intermetallic YIn₇ in Fm3̄m, Tl incorporated on the In sublattice (next to 10 In and 2 Y), 1 in 28 by DFT (PBEsol) -> density of states N(E) averaged over approximately E_F ± 0.4 eV 0.477 states/eV per atom
intermetallic LiY₃ in P6₃/mmc by WC (remark: doubtful: it includes the strain energy of another functional's geometry) -> enthalpy of mixing ΔH_mix with respect to pure P63/mmc lithium and P63/mmc yttrium 189.8 meV/atom
ZrPd₂Sb (zirconium palladium antimonide) in P6₃/mmc by HSE06 hybrid DFT -> density of states N(E) averaged over approximately E_F ± 0.4 eV 0.429 states/eV per atom
intermetallic Cr₄Ru₈BeSn₃ in Pm3̄m by DFT-LDA (remark: not the ground state) -> mean atomic volume 13.5 A^3/atom
ZrTe2 in P63mc, sheet, 3 layers by HSE06+D3(BJ) -> calculated band gap 0.00 eV
ordered W₀.₅Mo₀.₅S₁.₅Te₀.₅ in R3m, I incorporated on the Te sublattice, 1 in 4 by HLE16 -> calculated widest gap in the density of states around E_F 0.534 eV, calculated energy gap between occupied and unoccupied states 0.000 eV
CaMg₅As₄ (calcium magnesium arsenide) in P3̄m1, (112̄0) slab, 4.3 Å film by HISS -> electron affinity (EA) 3.02 eV
ScTi₂N₂ (scandium titanium nitride) in Immm, (100) slab, 9.3 Å film by DFT-LDA -> density of states N(E) averaged over approximately E_F ± 0.2 eV 0.791 states/eV per atom
Cs₄BeP₂ (cesium beryllium phosphide) in R3̄m, (112̄0) slab, 14.9 Å film by r²SCAN+SOC (remark: doubtful: it includes the strain energy of another functional's geometry) -> specific surface energy 0.27 J/m2
Li₂SnF₆ (lithium tin fluoride) in P4₂/mnm, (001) slab, 18.4 Å film by DFT (PBEsol) -> electron affinity (EA) 3.47 eV
WGe₂ (tungsten germanide) in Pnma by DFT (PBEsol) -> E_f -0.06 eV per atom
BeCdPb₂As₄ (beryllium cadmium lead arsenide) in C2 by r2SCAN meta-GGA -> density of states N(E) averaged over approximately E_F ± 0.4 eV 0.108 states/eV per atom
Y₈As₄PSe₃ in R3̄m, neutral missing As atom (site 2 of 2), 32-atom cell by DFT (PBEsol) -> density of states N(E) averaged over approximately E_F ± 0.4 eV 0.329 states/eV per atom
intermetallic TaTiW₄Re₈ in Amm2 by MACE-MPA-0 (machine-learned potential) -> E_f 0.02 eV per atom
MnCoPtZn in F-43m, neutral Zn vacancy, 32-atom cell by r2SCAN meta-GGA -> average outward displacement of the defect's nearest neighbors -0.055 Å, largest displacement of a host atom 0.075 Å
Sr₄Zn₃Ge (strontium zinc germanide) in Pmm2, neutral Zn self-interstitial, 32-atom cell by r2SCAN meta-GGA -> largest displacement of a host atom 0.482 Å
intermetallic Fe₅Pt₂PdNi₂(110) surface in P4/mmm, 5.6 Å film by r2SCAN meta-GGA -> density of states N(E) averaged over approximately E_F ± 0.2 eV 0.722 states/eV per atom, max. atomic spin moment m_s 3.422 Bohr magnetons
Ga₄BAs₄Sb(112̄0) surface in R3m, 3.9 Å film by r2SCAN meta-GGA -> electron affinity (EA) 3.76 eV
Ti₂Co₃Si (titanium cobalt silicide) in P6₃/mmc, (101̄0) slab, 12.4 Å film by DFT (PBEsol) -> density of states N(E) averaged over approximately E_F ± 0.2 eV 1.063 states/eV per atom
Cr₅B₂P in Fmmm, Mo incorporated on the Cr sublattice (9-fold site), 1 in 20 by rSCAN -> density of states N(E) averaged over approximately E_F ± 0.4 eV 0.937 states/eV per atom
MgPb₂Sn₃Te₆ (magnesium lead tin telluride) in C2/m by PET-MAD-S 1.6 (machine-learned potential) -> incompressibility 37 GPa
Pd₂BaGeAs in I4/mmm by DFT (PBEsol) -> lowest zone-center optical phonon frequency (negative if imaginary) 65.68 cm⁻¹
CoPt3Cu2 in Pmm2, neutral Co-on-Pt antisite (next to 4 Co, 1 Cu and 7 Pt), 36-atom cell by DFT (PBEsol) -> density of states N(E) averaged over approximately E_F ± 0.4 eV 1.008 states/eV per atom, spin polarization near the Fermi level -35.79 %, total spin moment per cell 15.3 Bohr magnetons, max. atomic spin moment m_s 1.904 Bohr magnetons
ordered YCuGe₀.₅Sn₀.₅(112̄0) surface in P3m1, 8.7 Å film by DFT (PBEsol) -> specific surface energy 1.52 J/m2